Sn₃Sc₅Si (space group P6₃/mcm), (101̄0) facet, top layer Sn, then Sc; r2SCAN; outer atoms move out from slab middle (Sn): -0.01 Å